Calculated properties

r2SCAN+U+rVV10 predicts that BeWCl5 (space group C2/m) has an energy of formation of -1.29 eV per atom. r²SCAN predicts that Tl2Sn3Te10 (space group I422) has an energy of formation of -0.17 eV per atom. vdW-DF-cx gives CdGaS2Cl (space group P3m1) an energy of formation of -0.82 eV per atom. r²SCAN gives TiFe4As2 (space group P42/mnm) an energy of formation of -0.21 eV per atom. r2SCAN+rVV10 gives RbAgHg2I6 (space group P1) an energy of formation of -0.59 eV per atom. r²SCAN predicts that Li2MgC (space group Fm-3m) has an energy of formation of 0.55 eV per atom. r²SCAN predicts that Li4Ga3H12(BH4) (space group P1) has an energy of formation of -0.19 eV per atom. optB86b-vdW gives BiPt2Te3 (space group P3m1) an energy of formation of -0.35 eV per atom. r²SCAN gives Ba3OsON4 (space group I4/mcm) an energy of formation of -1.17 eV per atom. r²SCAN gives Sc4Hf3Os5 (space group P4/mmm) an energy of formation of -0.60 eV per atom. r2SCAN+rVV10 gives Ba2VSeS4 (space group P-1) an energy of formation of -1.67 eV per atom. r2SCAN+rVV10 predicts that Co4I3Br9 (space group P1) has an energy of formation of -0.46 eV per atom.